monoclinic AgRhTe4 (P2/m, monoclinic) by r2SCAN+rVV10 -> Ag 4d electron count per atom (filled states) 9.7, occupied Ag 4d band center relative to the Fermi level -5.12 eV, Rh 4d electron count per atom (filled states) 8.3, occupied Rh 4d band center relative to the Fermi level -2.88 eV, Te 5s electron count per atom (filled states) 1.9, occupied Te 5s band center relative to the Fermi level -11.61 eV
rhombohedral Ce2Co15Al2 (R-3m, rhombohedral) by DFT-r2SCAN -> density of states at the Fermi level 0.74 per eV per atom